{"compound": "orthorhombic RbKPtTe2 (rubidium potassium platinum telluride)", "space_group": "Imm2", "method": "DFT (LDA)", "remark": "doubtful", "orientationally averaged effective hole mass (harmonic average) [mₑ]": 1.532}